DFT results

1. aqueous-phase Si–H bond breaking induced by F⁻ in the Si(SiH₃)₃–H cluster representing Si, 1 extra explicit H2O, 1 M etchant, associative mechanism: LC-ωPBE-D3(BJ)/SMD//B3LYP-D4 (remark: this method missed its lab check; the change with temperature is unreliable; with so few waters the barrier may be far off) log10(k_Eyring/s⁻¹) per bond at 80 °C with 1 mol/L etchant -0.4